DFT results

Sc6PdGe2 [P-62m, #189] / r²SCAN / reflectance at 450 nm: 44 % / reflectance at 550 nm: 43 % / reflectance at 633 nm: 41 % / reflectance at 650 nm: 42 %
SrLaON [Pmma] / r²SCAN / La–N nearest-neighbor distance: 2.31 Å / La–O nearest-neighbor distance: 2.49 Å / Sr–O nearest-neighbor distance: 2.51 Å
YBi2O4At [P4/mmm] / r²SCAN shifted to the HSE06 gap / long-wavelength limit of the optical refractive index n_∞: 2.55 / high-frequency dielectric constant: 6.51 / refractive index n (λ = 589 nm): 2.83 / Δn (long-wavelength limit): 0.126 / birefringence at a wavelength of 589 nm: 0.265 / direct absorption onset at α = 1 μm⁻¹: 1.88 eV
Sr16Mn8O29 [P1] / r²SCAN+U / rigidity modulus: 68.4 GPa / Young's modulus E: 171 GPa / Poisson's ratio ν: 0.25 / D_calc: 5.23 g/cm³ / bulk modulus (K): 113 GPa / universal anisotropy factor A_U: 0.06
CuAlOTe [P4/nmm, #129] / r²SCAN / zz component of the Cu electric-field-gradient tensor in its principal axis system: 0.74 ×10²¹ V/m² / (V_xx − V_yy)/V_zz at the Cu site: 0.00 / Cu NQCC (absolute value): 3.95 MHz / highest Cu NQR frequency: 1.98 MHz / zz component of the Al electric-field-gradient tensor in its principal axis system: 0.66 ×10²¹ V/m² / (V_xx − V_yy)/V_zz at the Al site: 0.00
Li2S2O6·2H2O [Pnma, #62] / r²SCAN+rVV10 / m_h* along a: 7.1 m_0 / m_h* along c: 13 m_0 / hole mass along the b-axis: 50 m_0
CrMn2FeN [P4/mmm] / r²SCAN / reflectance at 450 nm: 46 % / reflectance at 550 nm: 49 % / reflectance at 633 nm: 47 % / reflectance at 650 nm: 46 %
Na5Mo2F13 [C2/m] / HSE / calculated direct band gap: 3.97 eV